First-principles data

1. a-SiO2 slab with a surface OH concentration of 4.1 per nm², reaction O-H* + O-Sn(iPr)(NMe2)2* → (O)2Sn(iPr)(NMe2)* + HNMe2 (later ligand exchange; following O-H* + Sn(iPr)(NMe2)3 → O-Sn(iPr)(NMe2)2* + HNMe2; the grafted Sn is bonded to one O of the surface), 1.45 nm² supercell: r²SCAN+rVV10 (remark: one patch of a glass that a learned potential made) TS bond length of the new H-N bond 1.06 Å, TS bond length of the new Sn-O bond 2.89 Å, TS bond length of the scissile O-H bond 1.62 Å, TS bond length of the scissile Sn-N bond 2.18 Å
2. baddeleyite-type hafnia, (Si(Hf)–Si(Hf)) defect complex, charge +1, spin 1/2, about C1 symmetry, nucleus: Si with 4 O at 1.65 to 1.71 Å, part of the defect, 3.2 Å from the atom with the most spin: r²SCAN on HSE06 geometries (remark: the isotropic part lacks core polarization) isotropic hyperfine constant a(²⁹Si) 0.17 MHz, anisotropic ²⁹Si hyperfine constant b (A∥ = a + 2b) -0.27 MHz
3. clean (0001) surface of ruthenium, band of the torsion of CH3 bonded to N (6 modes per cell) at the reacting site after the step Ti(NMe2)4 → Ti(NMe2)3* + NMe2*, cell area 1.0 nm²: rev-vdW-DF2 (remark: such values missed their lab check in r2SCAN+rVV10; the product may have lower forms) intensity-weighted mean harmonic frequency 314 cm-1